Computed values

At the MACE-MPA-0 (machine-learned potential) level, Cu₇InO₄ (#12) (-3% biaxial strain in the (001) plane, other dimensions held) (remark: without LO-TO splitting) shows a highest zone-center phonon of 659 cm⁻¹. At the EAM (force field) level, CoAl₃ (#221) (remark: without LO-TO splitting) shows a highest zone-center phonon of 309 cm⁻¹. At the PBE+D3(BJ) level, InLi₃ (#225) (remark: without LO-TO splitting) shows a highest zone-center phonon of 380 cm⁻¹. According to WC, Be₂HgSeTe₂ (#119) (remark: doubtful; without LO-TO splitting) has a highest zone-center phonon of 541 cm⁻¹.